Computed values

| Compound | System | Theory | Remark | Result |
|---|---|---|---|---|
| all-amorphous HfO$_2$-on-SiO$_2$ stack | Si atom (bonded to 4 O at 1.59 to 1.70 Å; 2.7 Å from the defect's centre; 1.6 Å into the amorphous SiO2 from the interface) at an O vacancy with added 2 H (charge +4; 0.3 Å into the amorphous HfO2 from the interface) in a stack | PBEsol ΔSCF on HSE06 geometries | atoms' shifts narrowly missed their lab check; one small model of the interface; includes a wider rearrangement of the stack; an unsure alignment; the passivant doesn't stay bonded at the defect; the frozen core made Si's shifts 12% too large in test molecules | Si 2p chemical shift from the average binding energy in the bulk-like region of the amorphous SiO$_2$ in the absence of the defect 1.80 eV; initial-state Si 2p CLS vs. the mean line of the defect-free a-SiO$_2$ interior 1.98 eV; core-hole relaxation contribution to the Si 2p chemical shift vs. the defect-free a-SiO$_2$ interior average -0.18 eV |
| SiO$_2$ on (001) silicon (model 3) | Si atom (bonded to 1 H at 1.49 Å and 3 Si at 2.32 to 2.33 Å; bonded to the added H; 2.0 Å into the Si from the interface) at a Si vacancy with added H (charge -1; 3.0 Å into the Si from the interface) in a stack | HSE06 ΔSCF | atoms' shifts narrowly missed their lab check; one small model of the interface; atoms move off their sites; the frozen core made Si's shifts 12% too large in test molecules | Si 2p core-level binding-energy shift ΔE$_B$ from the average peak position inside the pristine silicon -0.51 eV |
| 4H-SiC with SiO$_2$ films on its polar faces | Si atom (bonded to 2 O at 1.59 to 1.67 Å, 1 C at 2.02 Å and 1 Si at 2.63 Å; 1.4 Å from the defect's centre; 1.5 Å into the amorphous SiO2 from the interface at the C face (000-1) of 4H-SiC) at an O vacancy (charge 0; 2.5 Å into the amorphous SiO2 from the interface at the C face (000-1) of 4H-SiC) in a stack | HSE06 ΔSCF | atoms' shifts narrowly missed their lab check; one small model of the interface; the frozen core made Si's shifts 12% too large in test molecules; includes this model's interface dipole | Si 2p XPS chemical shift from the mean binding energy in the defect-free 4H-SiC interior 1.48 eV |
| hexagonal La$_2$O$_3$ | complex formed by silicon replacing lanthanum and an interstitial hydrogen atom, charge 0, atom: Si with 4 O at 1.65 to 1.68 Å, part of the defect | HSE06 ΔSCF on r2SCAN geometries | such values missed their lab check; the frozen core may make Si's shifts 10 to 20% too large | Si 2p core-level binding energy shift relative to substitutional Si on the La site in charge state +1 -0.05 eV |